Computed values

Ta₂GaC (tantalum gallium carbide) in R3m, No. 160; r2SCAN meta-GGA; a-axis lattice constant 3.089 Å; lattice parameter c 20.59 Å; crystal density 12.99 g/cm^3; mean distance to the closest neighbouring atom 2.334 Å; average bond length from Ta to its 3 closest atoms 2.180 Å; vs measured: Ta2GaC (P63/mmc): density = 13.05 g/cm³ (theoretical density from lattice parameters)
TiIrRhZn in F-43m; DFT (PBEsol); volume per atom 13.7 Å3/atom